Calculated properties

At the r2SCAN level, YbMgB24C4 (Imm2, no. 44) shows an atomic volume of 7.4 Å³/atom. According to r²SCAN+U, Fe4Sb2O9 (Pbam, no. 55) has an atomic volume of 13.4 Å³/atom. At the PBEsol level, ordered LaGa1.5Al0.5N3 (P1, no. 1) shows an atomic volume of 13.7 Å³/atom. At the HSE06 level, Bi2ZnO2F4 (P21/c, no. 14) shows an atomic volume of 13.6 Å³/atom.